Calculated properties

| compound | symmetry | theory | result |
|---|---|---|---|
| orthorhombic Au4Sc3Zn2 | Amm2 | r2SCAN | interband imaginary permittivity ε″ at 3 eV 9.6; interband imaginary permittivity ε″ at 5 eV 7.6 |
| tetragonal ordered YTe0.8S0.2 | I4/mmm | r²SCAN+rVV10 | interband imaginary permittivity ε″ at 3 eV 3.1; interband imaginary permittivity ε″ at 5 eV 8.9 |
| tetragonal ordered Hf0.5Ti0.5Zn | P4/mmm | r2SCAN | interband imaginary permittivity ε″ at 0.5 eV 47; interband imaginary permittivity ε″ at 0.75 eV 39; interband imaginary permittivity ε″ at 1 eV 31; interband imaginary permittivity ε″ at 1.25 eV 28; interband imaginary permittivity ε″ at 1.5 eV 32; interband imaginary permittivity ε″ at 2 eV 23 |
| hexagonal FeMn2 | P-62m | r2SCAN | interband imaginary permittivity ε″ at 0.5 eV 18; interband imaginary permittivity ε″ at 0.75 eV 8.6; interband imaginary permittivity ε″ at 1 eV 24; interband imaginary permittivity ε″ at 1.25 eV 36; interband imaginary permittivity ε″ at 1.5 eV 30; interband imaginary permittivity ε″ at 2 eV 23 |
| orthorhombic Ba2CsS4Sn | Cmcm | r²SCAN+rVV10 | interband imaginary permittivity ε″ at 3 eV 0.66; interband imaginary permittivity ε″ at 5 eV 4.7 |
| tetragonal ordered Zr0.5Ti0.5Cu2 | P4/mmm | r2SCAN | interband imaginary permittivity ε″ at 0.5 eV 48; interband imaginary permittivity ε″ at 0.75 eV 44; interband imaginary permittivity ε″ at 1 eV 32; interband imaginary permittivity ε″ at 1.25 eV 28; interband imaginary permittivity ε″ at 1.5 eV 31; interband imaginary permittivity ε″ at 2 eV 22 |
| orthorhombic Au2Ga7Y3 | Cmmm | r2SCAN | interband imaginary permittivity ε″ at 3 eV 14; interband imaginary permittivity ε″ at 5 eV 8.2 |
| La5NbN6 | C2/m | r2SCAN | interband imaginary permittivity ε″ at 0.5 eV 19; interband imaginary permittivity ε″ at 0.75 eV 9.0; interband imaginary permittivity ε″ at 1 eV 5.4; interband imaginary permittivity ε″ at 1.25 eV 3.2; interband imaginary permittivity ε″ at 1.5 eV 1.9; interband imaginary permittivity ε″ at 2 eV 3.0 |
| orthorhombic CaGeSn | Cmcm | r2SCAN | interband imaginary permittivity ε″ at 0.5 eV 50; interband imaginary permittivity ε″ at 0.75 eV 41; interband imaginary permittivity ε″ at 1 eV 29; interband imaginary permittivity ε″ at 1.25 eV 25; interband imaginary permittivity ε″ at 1.5 eV 24; interband imaginary permittivity ε″ at 2 eV 16 |
| tetragonal Pd8Zr | I4/mmm | r2SCAN | interband imaginary permittivity ε″ at 0.5 eV 61; interband imaginary permittivity ε″ at 0.75 eV 48; interband imaginary permittivity ε″ at 1 eV 42; interband imaginary permittivity ε″ at 1.25 eV 32; interband imaginary permittivity ε″ at 1.5 eV 24; interband imaginary permittivity ε″ at 2 eV 22 |
| monoclinic HfNa2SnTe4 | P2/m | r²SCAN+rVV10 | interband imaginary permittivity ε″ at 3 eV 7.2; interband imaginary permittivity ε″ at 5 eV 10 |
| AgSbTe2 | R-3m | r²SCAN+rVV10 | interband imaginary permittivity ε″ at 3 eV 14; interband imaginary permittivity ε″ at 5 eV 2.0 |
| hexagonal In3Rh2Zr3 | P-62m | r2SCAN | interband imaginary permittivity ε″ at 3 eV 16; interband imaginary permittivity ε″ at 5 eV 9.5 |
| orthorhombic ordered Ta1.5Nb1.5Ru | Immm | r2SCAN | interband imaginary permittivity ε″ at 0.5 eV 76; interband imaginary permittivity ε″ at 0.75 eV 66; interband imaginary permittivity ε″ at 1 eV 51; interband imaginary permittivity ε″ at 1.25 eV 42; interband imaginary permittivity ε″ at 1.5 eV 37; interband imaginary permittivity ε″ at 2 eV 25 |
| orthorhombic Au3Zn5 | Cmmm | r2SCAN | interband imaginary permittivity ε″ at 3 eV 7.8; interband imaginary permittivity ε″ at 5 eV 3.4 |
| orthorhombic AlCa6Cu2 | Immm | r2SCAN | interband imaginary permittivity ε″ at 0.5 eV 101; interband imaginary permittivity ε″ at 0.75 eV 50; interband imaginary permittivity ε″ at 1 eV 30; interband imaginary permittivity ε″ at 1.25 eV 20; interband imaginary permittivity ε″ at 1.5 eV 16; interband imaginary permittivity ε″ at 2 eV 9.6 |